Computed values

r2SCAN+SOC gives Zr_{Hf} in ScHf2Co4Si4 (C2/m) (site fraction 1/6) (remark: doubtful: it includes the strain energy of another functional's geometry) a substitutional energy of 0.01 eV.